Calculated properties

| formula | symmetry | case | method | remark | result |
|---|---|---|---|---|---|
| Pca21-phase ZrO2 with tin on 6.25% of its cation sites and charge-uncompensated vacancies on 1.56% of its O sites | - | stress-free, one quasi-random Zr30Sn2O63 cell, single domain, axis 1 the long one and 3 along the polarization as counted from fluorite | r2SCAN+rVV10 | not checked against measurements | piezoelectric constant e33 -1.67 C/m²; piezoelectric constant e31 -2.07 C/m²; piezoelectric constant e32 -2.14 C/m²; piezoelectric constant e15 -0.34 C/m²; piezoelectric constant e24 0.67 C/m² |
| dissociative electron capture by gaseous TaCl3Br to give TaCl2Br + Cl⁻ | - | - | CCSD(T)//ωB97X-D3(BJ) | not checked against measurements; a ground state's spin is unsure | thermochemical threshold energy at 0 K 0.88 eV |
| amorphous In-Ga-Zn-O (In:Ga:Zn = 4:1:1) | - | In atom (bonded to 5 O at 2.05 to 2.27 Å), defect-free, quenched sample 3 | LAK on r2SCAN geometries | such values missed their lab check, which had only other elements; a learned potential made the glass | quadrupole coupling C_Q of ¹¹⁵In -114 MHz |
| gas-phase dissociation Ru(allyl)Cl(CO)3⁺ → Ru(allyl)(CO)3⁺ + Cl | - | - | ωB97M-V//ωB97X-D3(BJ) | not checked against measurements | dissociation energy at 0 K 1.75 eV |
| amorphous-phase HfO2 | - | reaction Hf-O + NH3 → Hf-NH2 + H-O of one molecule with one Hf-O bond, at one 1.92 Å bond picked for a low transition state and for a low product, with the attacked Hf bonded to 7 O, and the leaving O to 2 Hf at an angle of 113° to the bond | rev-vdW-DF2 on r2SCAN+rVV10 geometries | barely checked against measurements; a learned potential made the glass; other bonds change too; probably about 0.2 eV too low, to judge by coupled cluster on molecules; the search is unsure in glasses with a metal; includes the molecule's move from another atom, where it may react more easily; the attacked bond doesn't fully break | activation barrier (from the molecule's lowest state beside the bond) 0.72 eV |
| Pt(CH3)(CO) dissociation into Pt(CH3) and CO on the Si-terminated (011) surface of PtSi (lattice axes b < a < c) | - | - | harmonic transition-state theory on RPBE//rev-vdW-DF2 | - | log10 of the backward rate constant in s⁻¹ (300 °C, per site at unit coverages) 7.8 |
| solution-phase reaction CH3C(O)OOH + SiH2(OH)(SiH2PH2) → CH3COOH + SiH2(OH)(OSiH2PH2) (solvent: water) | - | undissociated molecules at 1 mol/L in pure water, no explicit solvent | LC-ωPBE-D3(BJ)/SMD//B3LYP-D4 | checked against only a few measurements | Gibbs energy of reaction at 25 °C -528.3 kJ/mol |
| bond-breaking step MoO2Cl2* → MoOCl2* + oxygen adatom on molybdenum (110) with a preadsorbed CH3 density of 7.1 nm⁻² | - | 1.12 nm² cell | harmonic transition-state theory on optB88-vdW//rev-vdW-DF2 | the same calculation in rev-vdW-DF2 missed its lab check on clean surfaces' barriers; the saddle has no imaginary mode on a rigid slab; may be too fast, as any rise to the separated fragments isn't counted | log10 of the forward rate constant in s⁻¹ (200 °C) 10.9; log10 of the forward rate constant in s⁻¹ (300 °C) 11.2; log10 of the forward rate constant in s⁻¹ (400 °C) 11.5; log10 of the reaction probability per collision from the gas (300 °C, if the layer doesn't block it) 0.0 |
| solution-phase reaction Si(OH)(CH3)3 + HF → SiF(CH3)3 + H2O (solvent: water) | - | undissociated molecules at 1 mol/L in pure water, no explicit solvent | PBE0-D3(BJ)/SMD//B3LYP-D4 | checked against only a few measurements; the continuum hydrates HF too weakly | Gibbs energy of reaction at 25 °C -42.7 kJ/mol |
| slab of Si(110) whose top-layer atoms are each capped with one F | - | etch step (*Si)SiF3 → *SiF + SiF2(g) (SiF2 leaving; once the site has reacted with 2 F2), 1.25 nm² cell | rev-vdW-DF2//r2SCAN+rVV10 | r2SCAN+rVV10 missed its lab check on desorption; may include the relief of strain in an etched pit | reaction energy (to the separated products) 0.78 eV; desorption energy of the gaseous product 0.13 eV |
| zinc-blende ZnSe | F-43m | B on Se's site | HSE06 | - | highest stable charge 1 e; lowest stable charge -2 e |
| hydrogenated amorphous silicon carbide (a-SiC:H, 42 at.% H, Si40C44H60 cell) | - | reaction Si-H + HF → Si-F + H2 of one molecule with one Si-H bond, at one 1.49 Å bond picked as typical, with the attacked Si bonded to 2 H and 2 C, and the leaving H to 1 Si | transition-state theory on r2SCAN+rVV10 | not checked against measurements; the glass is a bond-switching model; may be several orders of magnitude too high; no tunnelling or back reaction | log10 of the rate constant in s⁻¹ (once the molecule is beside the bond, 25 °C) -15.0; log10 of the rate per bond in s⁻¹ (in equilibrium with the gas at 1 bar, 25 °C) -15.4 |
| clean RuAl(110) surface | - | C atom (bonded to 3 H and N; one of 6 alike) of intact adsorbed ZrCp(NMe2)3, coverage 1.00 per nm² | r2SCAN ΔSCF on r2SCAN+rVV10 geometries | its lab check passed, but had no case like this | core-level C 1s binding energy (from the Fermi level, calibrated to one measured line) 285.53 eV |
| gas-phase reaction Hf(nPr)Cl3 → HfCl3 + nPr | - | - | CCSD(T)//PBE0-D3(BJ) | not checked against measurements | bond dissociation enthalpy at 298 K 306.4 kJ/mol |
| amorphous In-Ga-Zn-O (In:Ga:Zn = 1:1:2) | - | O atom (bonded to 2 In and 2 Zn; 3.19 Å from the defect) at an O vacancy holding one H (charge -1; as H on metal; the missing O was bonded to 2 In and 2 Zn; nearest metals In at 1.7 Å, Zn at 1.9 Å, Zn at 2.0 Å, Zn at 2.6 Å and Zn at 3.3 Å) | HSE06 on r2SCAN geometries | such values missed their lab check; a learned potential made the glass; it may ionize in a larger cell; metals trap two of the electrons, and in HSE06 such forms are almost never as stable as charge +1; includes a lasting rearrangement of the glass | quadrupole coupling C_Q of ¹⁷O -2.16 MHz |
| cyclopentadienyl on NiSi(111) with mixed Ni–Si termination | - | 1.54 nm² cell | RPBE//rev-vdW-DF2 | not checked against measurements; a forced packing, past saturation | mean formation energy per adsorbate (4.5 per nm², against CH4(g) and H2(g)) 7.22 eV; mean formation energy per adsorbate (5.2 per nm², against CH4(g) and H2(g)) 7.61 eV |